Crystal & Space group & Case & Theory & Remark & Result & experimental value \\
\hline
Cd$_{2}$Zn$_{2}$Se$_{3}$Te & R3m & - & DFT (LDA) & without LO-TO splitting & ω$_{max}$(Γ) 235 cm^-1 & - \\
AlPO$_{4}$ & F$\bar{4}$3m & on the lattice of AlVO4 & HSE06+BSE & - & binding energy of the lowest zero-momentum exciton 1.627 eV; refractive index n at 589 nm with electron-hole interaction 1.522 & unstrained AlPO4 (berlinite): refractive index = 1.529 (at 589 nm, single tabulated index) \\
LaCuAl2Ga & I4mm & +3% biaxial strain in the (001) plane, other dimensions held & DFT (r2SCAN) & - & mean NN distance 2.636 Å; shortest Al–X distance (X in the first shell) 2.496 Å; longest Al–X distance (X = first-shell neighbor) 3.088 Å & - \\
CrZrAs$_{2}$ & P$\bar{3}$m1 & - & PBEsol+DMFT & - & calculated band gap 0.00 eV & - \\